Crystal; Symmetry; Case; experiment; Theory; Remark; Result
Al8NiCuMo2; P4/mmm; neutral vacant Mo site (Va(Mo)) (next to 8 Al and 2 Ni), supercell size: 24 atoms; -; r2SCAN meta-GGA; -; average DOS within approximately ±0.4 eV of the Fermi level 0.355 states/eV per atom
V3Co; Pm-3n; -; -; PW91; -; average DOS within approximately ±0.4 eV of the Fermi level 1.017 states/eV per atom
GaInAsSb(100) surface; Pmm2; 6.6 Å thick film; -; DFT-LDA; doubtful: it includes the strain energy of another functional's geometry; γ_surf 0.62 J/m^2
GaBAsSb; R3m; neutral Sb on the Ga site (Sb(Ga)), vs. pure elements, 28 atoms/cell; -; DFT (PBE); doubtful: it includes the strain energy of another functional's geometry; formation energy E_f 2.95 eV
HfMo2; Fd-3m; -; a = 7.555 Å (η, MgCu2 type); DFT (PBEsol); -; lattice parameter a 7.495 angstrom
Ga5InAs6(010) surface; Cm; 18.2 Å thick film; -; PBE0@PBE; -; conduction band minimum below the vacuum level 3.61 eV
GaAlCdS4; C2; -; -; r2SCAN meta-GGA; -; cell volume per atom 22.7 A^3/atom
LiGaS2; P-3m1; (10-10) surface, 18.3 Å film; -; rSCAN; doubtful: it includes the strain energy of another functional's geometry; γ_surf 0.50 J/m^2